Simulation summary

| Formula | Case | Method | Remark | Result |
|---|---|---|---|---|
| the gas-phase insertion TaBr5 + GeH2 → Ta(GeH2Br)Br4 | - | ωB97M-V//ωB97X-D3(BJ) | this method missed its lab check on transition metals' reaction enthalpies; the bond is only partly broken in the product | enthalpy of reaction at 298 K -161.3 kJ/mol; ΔG_rxn (100 °C, 1 bar) -101.4 kJ/mol; ΔG_rxn (200 °C, 1 bar) -85.0 kJ/mol; ΔG_rxn (300 °C, 1 bar) -68.6 kJ/mol; ΔG_rxn (400 °C, 1 bar) -52.4 kJ/mol |
| protonolysis reaction Sn(CH3O)Cl(g) + CH3OH(g) → Sn(CH3O)2(g) + HCl(g) | - | ωB97M-V//ωB97X-D3(BJ) | - | enthalpy of reaction at 298 K 66.7 kJ/mol; ΔG_rxn (100 °C, 1 bar) 73.2 kJ/mol; ΔG_rxn (200 °C, 1 bar) 75.3 kJ/mol; ΔG_rxn (300 °C, 1 bar) 77.3 kJ/mol; ΔG_rxn (400 °C, 1 bar) 79.3 kJ/mol |
| the gas-phase oxidative addition Rh(hfac)(CO)2 + NH3 → RhH(hfac)(NH2)(CO)2 | hfac: hexafluoroacetylacetonate | ωB97M-V//ωB97X-D3(BJ) | this method missed its lab check on transition metals' reaction enthalpies | enthalpy of reaction at 298 K 113.6 kJ/mol; ΔG_rxn (100 °C, 1 bar) 167.7 kJ/mol; ΔG_rxn (200 °C, 1 bar) 182.3 kJ/mol; ΔG_rxn (300 °C, 1 bar) 196.6 kJ/mol; ΔG_rxn (400 °C, 1 bar) 210.8 kJ/mol |
| gas-phase addition pathway from RuOF4 + HI to Ru(OH)F4I | - | r²SCAN-D4//ωB97X-D3(BJ) | not checked against measurements; spin-contaminated | enthalpy of reaction at 298 K -62.0 kJ/mol |
| the gas-phase oxidative addition CuI + CH3CH2I → Cu(C2H5)I2 | - | PBE0-D3(BJ)//ωB97X-D3(BJ) | the same calculation in ωB97M-V missed its lab check on transition metals' reaction enthalpies; a species has a lower, rearranged form; the path may end in a higher isomer of the product; a species is a high-lying triplet, not what would really form | enthalpy of reaction at 298 K 33.2 kJ/mol |
| gas-phase insertion MoHCp(CO)3 + SiH2 → Mo(SiH3)Cp(CO)3 | - | PW6B95-D3(BJ)//ωB97X-D3(BJ) | the same calculation in ωB97M-V missed its lab check on transition metals' reaction enthalpies | enthalpy of reaction at 298 K -277.5 kJ/mol |
| gas-phase reaction between Nb(CH3)3Cl2 and SiF2 yielding the insertion product Nb(SiClF2)(CH3)3Cl | - | CCSD(T)//ωB97X-D3(BJ) | the same calculation in ωB97M-V missed its lab check on transition metals' reaction enthalpies | enthalpy of reaction at 298 K -90.8 kJ/mol |
| protonolysis reaction HfCl4 + (CH3)2NNH2 → Hf(CH3N(CH3)NH)Cl3 + HCl in the gas phase | - | ωB97M-V//ωB97X-D3(BJ) | this method missed its lab check on transition metals' reaction enthalpies | enthalpy of reaction at 298 K 8.0 kJ/mol; ΔG_rxn (100 °C, 1 bar) 16.7 kJ/mol; ΔG_rxn (200 °C, 1 bar) 19.1 kJ/mol; ΔG_rxn (300 °C, 1 bar) 21.3 kJ/mol; ΔG_rxn (400 °C, 1 bar) 23.4 kJ/mol |
| the gas-phase abstraction Cu(dmap)2 + CH3 → Cu(CH3N(CH3)CH2C(CH3)O)(dmap) + CH4 | dmap: 1-dimethylamino-2-propoxide | PBE0-D3(BJ)//ωB97X-D3(BJ) | the same calculation in ωB97M-V missed its lab check on transition metals' reaction enthalpies | enthalpy of reaction at 298 K -141.8 kJ/mol |
| protonolysis reaction TiCl4(g) + CH3SH(g) → Ti(CH3S)Cl3(g) + HCl(g) | - | PW6B95-D3(BJ)//ωB97X-D3(BJ) | the same calculation in ωB97M-V missed its lab check on transition metals' reaction enthalpies | enthalpy of reaction at 298 K 40.9 kJ/mol |
| gas-phase protolysis Ti(N(CH3)2)2Cl2 + HCOOH → Ti(N(CH3)2)2(HCOO)Cl + HCl | - | PW6B95-D3(BJ)//ωB97X-D3(BJ) | the same calculation in ωB97M-V missed its lab check on transition metals' reaction enthalpies | enthalpy of reaction at 298 K 13.5 kJ/mol |
| gas-phase reaction Ta(N(CH3)2)5 + CH3OH → Ta(N(CH3)2)4(CH3O) + HN(CH3)2 | - | PW6B95-D3(BJ)//ωB97X-D3(BJ) | the same calculation in ωB97M-V missed its lab check on transition metals' reaction enthalpies | enthalpy of reaction at 298 K -56.8 kJ/mol |
| gas-phase oxidative addition MoHCp(CO)2 + CH3OH → MoH2(CH3O)Cp(CO)2 | - | ωB97M-V//ωB97X-D3(BJ) | this method missed its lab check on transition metals' reaction enthalpies; a species has a lower, rearranged form | enthalpy of reaction at 298 K -49.4 kJ/mol; ΔG_rxn (100 °C, 1 bar) 14.8 kJ/mol; ΔG_rxn (200 °C, 1 bar) 32.1 kJ/mol; ΔG_rxn (300 °C, 1 bar) 49.3 kJ/mol; ΔG_rxn (400 °C, 1 bar) 66.3 kJ/mol |
| the gas-phase ligand exchange AlH(CH3CH(CH3)O)(CH3) + BH3 → AlH2(CH3CH(CH3)O) + BH2CH3 | - | ωB97M-V//ωB97X-D3(BJ) | not checked against measurements | enthalpy of reaction at 298 K -8.7 kJ/mol; ΔG_rxn (100 °C, 1 bar) -16.1 kJ/mol; ΔG_rxn (200 °C, 1 bar) -18.8 kJ/mol; ΔG_rxn (300 °C, 1 bar) -21.6 kJ/mol; ΔG_rxn (400 °C, 1 bar) -24.5 kJ/mol |
| the gas-phase protolysis Hf(CH3O)3(OH) + H2O → Hf(CH3O)2(OH)2 + CH3OH | - | PW6B95-D3(BJ)//ωB97X-D3(BJ) | the same calculation in ωB97M-V missed its lab check on transition metals' reaction enthalpies | enthalpy of reaction at 298 K 9.5 kJ/mol |
| the gas-phase ligand exchange Pt(CH3)2(cod) + Al(CH3)2Cl → Pt(CH3)(cod)Cl + Al(CH3)3 | cod: 1,5-cyclooctadiene | ωB97M-V//ωB97X-D3(BJ) | not checked against measurements | enthalpy of reaction at 298 K 52.0 kJ/mol; ΔG_rxn (100 °C, 1 bar) 51.0 kJ/mol; ΔG_rxn (200 °C, 1 bar) 51.2 kJ/mol; ΔG_rxn (300 °C, 1 bar) 51.4 kJ/mol; ΔG_rxn (400 °C, 1 bar) 51.7 kJ/mol |